{"compound": "Na2LiCoH6", "space_group": "P-3m1", "method": "DD-r²SCANH", "calculated width of the largest electronic gap close to EF [eV]": 5.925, "calculated energy of the lowest unoccupied state relative to the highest occupied state [eV]": 5.925}
{"compound": "Sc4Ir2Si", "system": "(0001) film, about 15 Å thick (on the ordered crystal's own axes), with Ti for the outermost Sc", "method": "PBEsol", "mean density of states in a window of roughly ±0.2 eV centred on EF [states/eV per atom]": 0.726, "DOS spin polarization near EF [%]": 0.22, "maximum local spin moment [μ_B]": 0.334}